Calculated properties

Li₂CdSiS₃Te (Cm, No. 8) by GGA-PBEsol -> static dielectric constant 8.7
Ba₂ZrTiN₄ (I-4, No. 82) by GGA-PBEsol -> static dielectric constant 20.1
delafossite YCuO₂ (R-3m, No. 166), +2% equibiaxial strain in (11-20) by GGA-PBEsol -> static dielectric constant 11.7
orthorhombic YAlO₃, external pressure of 6 GPa by r²SCAN -> static dielectric constant 15.7; vs expt.: YAlO3 (Pnma) at ambient pressure: static permittivity = 16 (300 K, at 10 GHz)
SrBi₂O₄ (C2/m, No. 12), at the lattice parameters of CaBi₂O₄ by GGA-PBEsol -> static dielectric constant 24.7
La₃LuO₆ (P3m1, No. 156), +2.4% strain applied along the [0001] axis by r²SCAN -> static dielectric constant 25.3
CsRb₃TeSe (I2₁2₁2₁, No. 24) by r2SCAN+D3(BJ)-ATM -> static dielectric constant 5.7
BeZn₃SeTe₃ (Amm2, No. 38) by r²SCAN -> static dielectric constant 9.8
Cs2ZrBr3Cl3 (P1) by GGA-PBEsol -> static dielectric constant 8.7
Mg2SiO4 (P-3m1), +2% biaxial strain in the (0001) plane by GGA-PBEsol -> static dielectric constant 9.2; vs expt.: unstrained Mg2SiO4 (forsterite, Pnma): static permittivity = 6.2 (298 K)
Cs₂K₂ZnP₂ (R-3m, No. 166) by r²SCAN -> static dielectric constant 8.9
Rb₂AuBr (R-3m, No. 166), at the lattice parameters of Rb₂AuCl by GAM -> static dielectric constant 5.1
Na₂LaSbTe₄ (P2/m, No. 10) by GGA-PBEsol (remark: doubtful) -> static dielectric constant 37.8
KTlI₂ (R3m, No. 160) by GGA-PBEsol -> static dielectric constant 9.8
SrCa₂SSe₂ (Immm, No. 71), -3.6% equibiaxial strain in (001) by GGA-PBEsol -> static dielectric constant 11.6
AlAs, +1.5% strain applied along the [110] axis by r²SCAN -> static dielectric constant 10.3; vs expt.: unstrained AlAs (zincblende, F-43m): static permittivity = 10.1 (298 K)
Zn5S2Se3 (Imm2), +1.2% uniaxial strain along [010] by GGA-PBEsol -> static dielectric constant 9.9
BeCdSSe (Pmc2₁, No. 26) by r2SCAN+D3(BJ) -> static dielectric constant 8.9
Mg₂BeHgTe₄ (P-42m, No. 111) by r²SCAN -> static dielectric constant 10.8
LaY3O6 (Cm) by GGA-PBEsol -> static dielectric constant 22.2
CdSiN₂ (I-42d, No. 122) by GGA-PBEsol -> static dielectric constant 11.3
NaKTl₂Br₄ (Cmmm, No. 65) by r²SCAN -> static dielectric constant 11.0
8H-SiC (P63mc), at 2 GPa by r2SCAN+D4 -> static dielectric constant 9.8; vs expt.: SiC (wurtzite, P63mc) at ambient pressure: static permittivity = 10 (298 K)
NaLi₂Nb₃O₆ (Cm, No. 8) by r²SCAN -> static dielectric constant 14.4